* amorphous Ga-Zn oxide (Ga:Zn = 2:1), O atom (bonded to 2 Ga and 1 Zn; 3.21 Å from the defect) at an O vacancy holding two H (charge 0; as two H on metals; the missing O was bonded to 2 Ga and 2 Zn; nearest metals Ga at 2.2 Å, Ga at 2.4 Å, Zn at 2.5 Å, Zn at 2.6 Å and Ga at 3.6 Å): r2SCAN meta-GGA (remark: such values missed their lab check; a learned potential made the glass) ¹⁷O quadrupolar coupling constant C_Q 5.16 MHz, EFG asymmetry parameter η 0.41